First-principles data

trigonal YAlTeO₆ (space group P-31c, trigonal), temperature: 300 | HSE06 | lattice thermal conductivity along the c axis at room temperature (BTE, HSE06) 9.67 W m⁻¹ K⁻¹
orthorhombic Sc₂OSe₂ (space group Pnma, orthorhombic), temperature: 300 | r²SCAN | κ_L,c(300 K) from DFT (r2SCAN) + phonon BTE 2.66 W m⁻¹ K⁻¹
orthorhombic Cs₂Cd₃Te₄ (space group Ibam, orthorhombic) | r²SCAN+rVV10 | D_calc 5.42 g/cm^3 | energy relative to the most stable decomposition products -35 meV/atom | E_coh 2.60 eV/atom [experimental value: Cs2Cd3Te4 (phase not stated): density 5.54 g/cm³]
trigonal CaIr₂P₂ (space group P3₂21, trigonal) | phonons at Γ and the response to a field (r²SCAN+rVV10) | DC dielectric constant specified in the AMSET settings 43.9 | effective energy of the polar optical phonons 28 meV
monoclinic Nd₂MgNiO₆ (space group P2₁/c, monoclinic) | r²SCAN+U | bulk modulus B 160 GPa
schafarzikite-type NiSb₂O₄ | Boltzmann equation in r²SCAN+U | proportion of κ_lat due to intermode phonon tunnelling at room temperature (Boltzmann transport, r²SCAN+U) 9.00 % | average frequency-normalised phonon broadening at room temperature from r2SCAN+U Boltzmann transport calculations 2.00 %
hexagonal ordered Sc₁.₅In₀.₅N (space group P6₃/mmc, hexagonal), temperature: 300, mass of: In, mass: 45.0 | Boltzmann equation in r²SCAN, with In's mass set to 45 (remark: without scattering by electrons; metallic, and in good metals electrons carry most of the heat; the lattice part leaves out scattering by electrons, so may be too high) | b-axis lattice thermal conductivity at room temperature (BTE, r2SCAN) with the atomic mass of one element changed 19.38 W m⁻¹ K⁻¹ | phonon thermal conductivity in the c direction at room temperature from the BTE with r2SCAN force constants and one element assigned a different mass 7.11 W m⁻¹ K⁻¹
cubic LiPd₆In₈ (space group Pm-3m, cubic), (321) surface plane | r²SCAN | surface energy 0.89 J/m²
rhombohedral Ni₆Rh₇ (space group R-3m, rhombohedral) | r²SCAN+DMFT at 600 K with a fixed double counting | relative resistivity variation (assumed scattering rate 1/τ → 0.1/τ) 47 %
cubic Ca₃MgSe₄ (space group Pm-3m, cubic) | r²SCAN+rVV10 | D_calc 3.89 g/cm^3 | energy relative to the most stable decomposition products 45 meV/atom | E_coh 4.48 eV/atom
Mg3TeO6 (space group R-3), start: r²SCAN | GW (G0W0@r²SCAN) | calculated VBM–CBM gap 6.44 eV
trigonal Fe₂Zn (space group P-3m1, trigonal) | G0W0@PBEsol | excited-electron lifetime at 2 eV from one-shot GW on top of PBEsol 4.5 fs | inelastic mean free path λ for electrons at 2 eV from one-shot GW with a PBEsol starting point 1.7 nm | inelastic mean free path λ for electrons at 5 eV from one-shot GW with a PBEsol starting point 1.3 nm | hole lifetime at 2 eV (G0W0 on PBEsol) 2.7 fs | inelastic mean free path λ_h for holes at 2 eV from one-shot GW with a PBEsol starting point 0.6 nm | majority-to-minority electron IMFP ratio λ↑/λ↓ at 2 eV from G₀W₀ with a PBEsol starting point 9.7
monoclinic Ca₂Cu₆As₅ (space group C2/m, monoclinic) | r²SCAN | D_calc 6.29 g/cm^3 | energy relative to the most stable decomposition products 16 meV/atom | E_coh 3.66 eV/atom | DOS at E_F 0.24 per eV per atom
orthorhombic Y₃TiN₄ (space group Cmmm, orthorhombic) | r²SCAN | formation energy from the elements -1.83 eV/atom
ZrNbB2 (space group Amm2) | r²SCAN | r.m.s. velocity on the Fermi surface 5.40 10⁵ m/s
cubic NaCa₄B₃N₆ (space group Im-3m, cubic) | r²SCAN | D_calc 2.65 g/cm^3 | energy relative to the most stable decomposition products -17 meV/atom | E_coh 5.33 eV/atom